Simulation summary

When Zr2Cu4Si3Ge (space group Amm2) is calculated with DFT (PBEsol) (remark: doubtful: it relaxed to a cell whose proportions differ from the given one's by over 8%), the formation enthalpy is -0.50 eV/atom.
We ran DFT (LDA) on Sc3CPb (space group Pm-3m) and found that its formation enthalpy is -0.80 eV/atom.